Simulation summary

Formula & Space group & Theory & Volume [Å3/atom] \\
\hline
InB$_{3}$N$_{4}$ & No. 187 & rev-vdW-DF2 & 12.1 \\